At the rev-vdW-DF2 level, AlH2(CH2CHCH2) adsorbed on the Al/Ni-terminated NiAl(110) surface shows a longest Al-H bond length within the adsorbate of 1.85 Å.